According to r2SCAN+rVV10, a neutral Ca atom on Ga's site in H-covered GaN(000-1) (H on three top atoms in four, 1.05 nm² cell) (remark: the polar slab has an unscreened field) has a net atomic charge of Ca from Bader analysis, second layer of 1.50 e and a net atomic charge of Ca from Bader analysis, sixth layer of 1.45 e.